DFT results

We ran HSE06 on MgBe(CN2)2 (No. 21) and found that its calculated E_g is 5.0 eV.
When Zr2Ti2Cu3 (P6/mmm) is calculated with anisotropic Eliashberg theory in PBEsol, the critical temperature within the anisotropic Migdal–Eliashberg formalism is 8.6 K.
We ran r²SCAN on Na2Se2 (sodium diselenide) (No. 194) and found that its optical dielectric constant is 5.05.
We ran r²SCAN on RaIF (No. 129) and found that its magnetic moment is 0.0 μB/atom.